Computed values

DFT-r2SCAN run on KOs2O6 (Fm-3m) finished: α²F-weighted log-average phonon energy from r2SCAN = 44.4 meV, electron–phonon coupling constant times mean square phonon energy in r2SCAN = 697 meV²
DFT-r2SCAN run on Tc₂RuSi₂ (I4/mmm) finished: α²F-weighted log-average phonon energy from r2SCAN = 24.4 meV, London penetration depth λ_L in the clean limit = 55 nm, clean-limit coherence length (r2SCAN) = 141 nm, relative spread of the superconducting gap Δ_k across the Fermi surface in r2SCAN = 87 %, electron–phonon coupling constant times mean square phonon energy in r2SCAN = 405 meV²
DFT-r2SCAN run on Y₅GaAl₂Si₇ (P6̄m2) finished: α²F-weighted log-average phonon energy from r2SCAN = 16.7 meV, defect-free London length λ_L with the r2SCAN functional = 61 nm, clean-limit coherence length (r2SCAN) = 97 nm, relative spread of the superconducting gap Δ_k across the Fermi surface in r2SCAN = 77 %, electron–phonon coupling constant times mean square phonon energy in r2SCAN = 417 meV²
DFT-r2SCAN run on Hf2Cu (I4/mcm) finished: α²F-weighted log-average phonon energy from r2SCAN = 7.7 meV, defect-free London length λ_L with the r2SCAN functional = 81 nm, clean-limit coherence length (r2SCAN) = 19 nm, relative spread of the superconducting gap Δ_k across the Fermi surface in r2SCAN = 31 %, electron–phonon coupling constant times mean square phonon energy in r2SCAN = 138 meV²
DFT-r2SCAN run on CaC6 (R-3m) finished: α²F-weighted log-average phonon energy from r2SCAN = 31.8 meV, defect-free London length λ_L with the r2SCAN functional = 44 nm, clean-limit coherence length (r2SCAN) = 47 nm, relative spread of the superconducting gap Δ_k across the Fermi surface in r2SCAN = 62 %, electron–phonon coupling constant times mean square phonon energy in r2SCAN = 4554 meV²
DFT-r2SCAN run on LaCd₃ (Fm3̄m) finished: α²F-weighted log-average phonon energy from r2SCAN = 7.3 meV, defect-free London length λ_L with the r2SCAN functional = 47 nm, clean-limit coherence length (r2SCAN) = 3193 nm, electron–phonon coupling constant times mean square phonon energy in r2SCAN = 40 meV², μ₀H_c(0 K) = 2 mT
DFT-r2SCAN run on LaPtSi₃ (I4mm) finished: α²F-weighted log-average phonon energy from r2SCAN = 20.2 meV, defect-free London length λ_L with the r2SCAN functional = 51 nm, clean-limit coherence length (r2SCAN) = 2147 nm, electron–phonon coupling constant times mean square phonon energy in r2SCAN = 280 meV²
DFT-r2SCAN run on LaPdSi₃ (I4mm) finished: α²F-weighted log-average phonon energy from r2SCAN = 19.2 meV, defect-free London length λ_L with the r2SCAN functional = 49 nm, clean-limit coherence length (r2SCAN) = 1827 nm, electron–phonon coupling constant times mean square phonon energy in r2SCAN = 253 meV²
DFT-r2SCAN run on 1H-CaAlSi (P6̄m2) finished: α²F-weighted log-average phonon energy from r2SCAN = 10.8 meV, defect-free London length λ_L with the r2SCAN functional = 62 nm, clean-limit coherence length (r2SCAN) = 95 nm, relative spread of the superconducting gap Δ_k across the Fermi surface in r2SCAN = 63 %, electron–phonon coupling constant times mean square phonon energy in r2SCAN = 230 meV²
DFT-r2SCAN run on Cu2TlIn6Bi (P4mm) finished: α²F-weighted log-average phonon energy from r2SCAN = 6.0 meV, defect-free London length λ_L with the r2SCAN functional = 48 nm, clean-limit coherence length (r2SCAN) = 240 nm, relative spread of the superconducting gap Δ_k across the Fermi surface in r2SCAN = 33 %, electron–phonon coupling constant times mean square phonon energy in r2SCAN = 59 meV²